Q: What does HSE06 give for vacant O site near the boundary between non-crystalline HfO2 and non-crystalline InGaZn4O7 (z = 5.1 Å into a-InGaZn4O7 (z = 0 at interface 2), bonding neighbors: 2 Ga, 2 Zn) (remark: one site in one model; the defect moves or rebonds away from this site; this method missed its lab check)?
A: The isotropic Ga-69 hyperfine coupling of the atom with the most spin (charge state +1) is 1117.8 MHz.

Q: What does HSE06 give for O-deficient site (V_O) with added H close to the a-HfO2/a-InGa3Zn2O8 interface (depth in a-InGa3Zn2O8 = 0.7 Å, relative to interface 1) (remark: one site in one model; the passivant doesn't stay bonded at the defect; this method missed its lab check)?
A: The isotropic Ga-69 hyperfine coupling of the atom with the most spin (charge state +2) is 1009.3 MHz.

Q: What does HSE06 give for Al2O3/GaN(0001) interface with a nearby nitrogen vacancy (GaN side of interface 1, the Ga-face (0001) of GaN facing Al2O3, 4.1 Å in, 4 Ga neighbours) (remark: one site in one model; this method missed its lab check)?
A: The isotropic Ga-69 hyperfine coupling of the atom with the most spin (charge state +2) is 80.9 MHz.

Task: estimate the HSE06 result for interstitial H near the interface of Si3N4 on the polar faces of GaN (5.4 Å into the GaN from interface 2, the N face, (000-1), of GaN against Si3N4, bonded to 1 Ga + 1 N at charge +1, bonded to 3 Ga at charge -1) (remark: one site in one model; the H stays a proton, with its electrons on the stack's own atoms; this method missed its lab check).
Answer: isotropic Ga-69 hyperfine coupling of the atom with the most spin (charge state 0) 1833.4 MHz

Task: estimate the HSE06 result for a Ga dangling bond (backed by three N) with added H near the interface of SiO2 on the polar faces of Al0.25Ga0.75N (0.5 Å into the Al0.25Ga0.75N from interface 1, the metal face, (0001), of Al0.25Ga0.75N against SiO2) (remark: one site in one model; this method missed its lab check).
Answer: isotropic Ga-69 hyperfine coupling of the atom with the most spin (charge state +1) 3359.5 MHz

Q: What does HSE06 give for an N vacancy near the interface of SiO2 on GaN(1-100) (1.8 Å into the GaN from interface 2, at a site bonded to 4 Ga) (remark: one site in one model; this method missed its lab check)?
A: The isotropic Ga-69 hyperfine coupling of the atom with the most spin (charge state -2) is 1817.6 MHz.